m-HfO<sub>2</sub>(-111)-supported W_2 cluster (bare support), most stable structure located, not reacted with the substrate | HSE06+D3(BJ)//r2SCAN+rVV10 (remark: the same calculation in r2SCAN+rVV10 missed its lab check; rests on an intact structure that is metastable against reacting with the surface) | binding energy per atom against isolated adatoms (positive if bound) 1.55 eV | energy to detach one atom as an isolated adatom 3.10 eV | binding energy per atom against free atoms (positive if bound) 3.75 eV
6-atom bismuth cluster on the (110) surface of molybdenum, most stable structure located, not reacted with the substrate | r2SCAN+rVV10 (remark: this method missed its lab check) | binding energy per atom against isolated adatoms (positive if bound) -0.08 eV | binding energy per atom against free atoms (positive if bound) 4.32 eV | energy to split into adsorbed clusters of 4 and 2 atoms 0.23 eV | energy to split into adsorbed clusters of 3 and 3 atoms 0.24 eV